When hexagonal dinickel phosphide is calculated with DFT (PBE), the D_calc is 7.330 g/cm3, the average nearest-neighbor distance ⟨d_NN⟩ is 2.261 Å, the a-axis lattice constant is 5.884 Å, the lattice parameter c is 3.362 Å and the mean radius of the first coordination shell around the nickel site is 2.470 Å. In the lab, it shows a density of 7.33 g/cm³ (300 K) and a = 5.85, c = 3.37 Å (Fe2P type). When Bi5SbS6 (P3m1) is calculated with PBE+D3(BJ), the D_calc is 7.141 g/cm3, the average nearest-neighbor distance ⟨d_NN⟩ is 2.819 Å, the a-axis lattice constant is 4.068 Å, the lattice parameter c is 22.05 Å and the mean radius of the first coordination shell around the sulfur site is 2.952 Å. We ran DFT (PBE) on elemental silicon (Si) and found that its D_calc is 2.281 g/cm3, its average nearest-neighbor distance ⟨d_NN⟩ is 2.368 Å, its a-axis lattice constant is 5.469 Å and its mean distance between the silicon site and the 4 closest atoms is 2.368 Å. In experiments on it, the density is 2.33 g/cm³ (cubic, 298 K) and a = 5.431 Å (α, cF8, 298 K). When ScAl3N4 (Pm) is calculated with DFT (PBE), the D_calc is 3.264 g/cm3 and the average nearest-neighbor distance ⟨d_NN⟩ is 1.919 Å. When rock-salt tin(II) selenide (Fm-3m) is calculated with DFT (PBEsol), the D_calc is 6.250 g/cm3, the average nearest-neighbor distance ⟨d_NN⟩ is 2.972 Å, the a-axis lattice constant is 5.945 Å and the mean distance between the selenium site and the 6 closest atoms is 2.972 Å. Experimentally, it has a = 6.02 Å (cF8). Experimentally, SnSe (orthorhombic, Pnma) has a density of 6.18 g/cm³. We ran r2SCAN meta-GGA on strontium aluminum tantalate (Sr2AlTaO6) (P4/mmm) and found that its D_calc is 6.588 g/cm3, its average nearest-neighbor distance ⟨d_NN⟩ is 2.084 Å, its a-axis lattice constant is 3.932 Å, its lattice parameter c is 7.813 Å and its mean distance between the aluminum site and the 6 closest atoms is 1.959 Å. We ran PBE+D3(BJ) on TaNbS3Se (P3m1) and found that its D_calc is 6.391 g/cm3, its average nearest-neighbor distance ⟨d_NN⟩ is 2.486 Å, its a-axis lattice constant is 3.330 Å, its lattice parameter c is 12.15 Å and its mean distance between the niobium site and the 6 closest atoms is 2.524 Å. We ran r2SCAN meta-GGA on antiperovskite Ca3PbO (Pm-3m) (+2% uniaxial strain along [110]) and found that its D_calc is 4.943 g/cm3, its average nearest-neighbor distance ⟨d_NN⟩ is 2.627 Å, its shortest O–neighbor distance in the first coordination shell is 2.413 Å, its longest O–neighbour distance in the first coordination sphere is 2.445 Å and its ⟨ε_⊥⟩ is -0.303 %. When Si7C (P-43m) (-1.5% biaxial strain in the (001) plane) is calculated with r2SCAN meta-GGA, the D_calc is 2.556 g/cm3, the average nearest-neighbor distance ⟨d_NN⟩ is 2.116 Å, the shortest C–neighbor distance in the first coordination shell is 2.000 Å, the longest C–neighbour distance in the first coordination sphere is 2.000 Å and the lattice strain perpendicular to the (001) planes is 1.024 %. We ran DFT (PBE) on Si3C (R3m) and found that its D_calc is 2.680 g/cm3, its average nearest-neighbor distance ⟨d_NN⟩ is 2.035 Å, its a-axis lattice constant is 3.414 Å, its lattice parameter c is 17.73 Å and its mean radius of the first coordination shell around the silicon site is 2.145 Å. We ran r2SCAN meta-GGA on niobium monoarsenide (NbAs) (P63/mmc) and found that its D_calc is 7.803 g/cm3, its average nearest-neighbor distance ⟨d_NN⟩ is 2.631 Å, its a-axis lattice constant is 3.492 Å, its lattice parameter c is 13.53 Å and its mean distance between the arsenic site and the 6 closest atoms is 2.631 Å. In the lab, NbAs (tetragonal, I41md) shows a density of 7.93 g/cm³. We ran DFT (PBE) on In3GaP4 (P-43m) and found that its D_calc is 4.476 g/cm3, its average nearest-neighbor distance ⟨d_NN⟩ is 2.477 Å, its a-axis lattice constant is 5.844 Å and its mean distance between the phosphorus site and the 4 closest atoms is 2.532 Å. When beta-manganese(IV) oxide (P42/mnm) is calculated with DFT (PBE) (remark: not the ground state), the D_calc is 5.047 g/cm3, the average nearest-neighbor distance ⟨d_NN⟩ is 1.891 Å, the a-axis lattice constant is 4.456 Å, the lattice parameter c is 2.880 Å and the shortest interatomic distance involving Mn is 1.891 Å. As measured, it has a density of 5.234 g/cm³ (pyrolusite, rutile type, 298 K, X-ray density) and a = 4.39, c = 2.87 Å (pyrolusite (β, rutile type)). When gold (Au) (I4/mmm) is calculated with DFT (PBEsol), the D_calc is 19.10 g/cm3, the average nearest-neighbor distance ⟨d_NN⟩ is 2.832 Å, the a-axis lattice constant is 3.452 Å, the lattice parameter c is 2.873 Å and the shortest interatomic distance involving Au is 2.832 Å. Experiment gives Au (fc cubic, Fm-3m) a density of 19.3 g/cm³ (293 K). When C15 HfV2 ((001) in-plane biaxial strain of -1%) is calculated with DFT (PBEsol), the D_calc is 9.910 g/cm3, the average nearest-neighbor distance ⟨d_NN⟩ is 2.674 Å, the shortest V–neighbor distance in the first coordination shell is 2.526 Å, the longest V–neighbour distance in the first coordination sphere is 2.565 Å and the lattice strain perpendicular to the (001) planes is 2.015 %. Measurements on unstrained HfV2 (Laves C15, Fd-3m) find a density of 9.3 g/cm³. We ran r2SCAN meta-GGA on ScSn2 (Fd-3m) and found that its D_calc is 6.074 g/cm3, its average nearest-neighbor distance ⟨d_NN⟩ is 3.184 Å, its a-axis lattice constant is 8.516 Å and its mean distance between the tin site and the 6 closest atoms is 3.011 Å. When PtSe (Fm-3m) is calculated with DFT (PBEsol), the D_calc is 12.87 g/cm3, the average nearest-neighbor distance ⟨d_NN⟩ is 2.605 Å, the a-axis lattice constant is 5.210 Å and the mean distance between the platinum site and the 6 closest atoms is 2.605 Å. When Ag2SeBr6 (Fm-3m) is calculated with r2SCAN meta-GGA, the D_calc is 5.031 g/cm3, the average nearest-neighbor distance ⟨d_NN⟩ is 2.769 Å, the a-axis lattice constant is 10.07 Å and the mean distance between the silver site and the 12 closest atoms is 3.561 Å. We ran DFT (PBEsol) on MgHfTa2O8 (P2) and found that its D_calc is 8.325 g/cm3, its average nearest-neighbor distance ⟨d_NN⟩ is 1.953 Å, its a-axis lattice constant is 4.778 Å, its b is 5.694 Å, its lattice parameter c is 5.081 Å and its angle β between the conventional lattice vectors a and c is 91.34 deg. When InNiBr3 (Pnma) is calculated with DFT (PBEsol), the D_calc is 5.574 g/cm3, the average nearest-neighbor distance ⟨d_NN⟩ is 2.626 Å, the a-axis lattice constant is 9.138 Å, the b is 3.745 Å, the lattice parameter c is 14.39 Å and the mean distance between the nickel site and the 6 closest atoms is 2.518 Å. We ran DFT (PBEsol) on MoTiC2 (P-3m1) and found that its D_calc is 6.662 g/cm3, its average nearest-neighbor distance ⟨d_NN⟩ is 2.189 Å, its a-axis lattice constant is 3.010 Å, its lattice parameter c is 5.334 Å and its mean distance between the titanium site and the 6 closest atoms is 2.187 Å. We ran r2SCAN meta-GGA on W2O3Se3 (Cmm2) (under 4 GPa) and found that its D_calc is 6.294 g/cm3, its average nearest-neighbor distance ⟨d_NN⟩ is 2.032 Å and its mean radius of the first coordination shell around the selenium site is 2.443 Å. When dicalcium germanate (Ca2GeO4) (Pbam) is calculated with r2SCAN meta-GGA, the D_calc is 4.327 g/cm3, the average nearest-neighbor distance ⟨d_NN⟩ is 2.031 Å, the a-axis lattice constant is 5.692 Å, the b is 9.336 Å, the lattice parameter c is 3.131 Å and the mean distance between the germanium site and the 6 closest atoms is 1.971 Å. Experiment gives Ca2GeO4 (α) a density of 3.62 g/cm³. When A15 Nb3Ga (Pm-3n) is calculated with DFT (PBE), the D_calc is 8.322 g/cm3, the average nearest-neighbor distance ⟨d_NN⟩ is 2.667 Å, the a-axis lattice constant is 5.181 Å and the mean distance between the gallium site and the 12 closest atoms is 2.896 Å. In the lab, Nb3Ga (Pm-3n) shows a = 5.17 Å (annealed).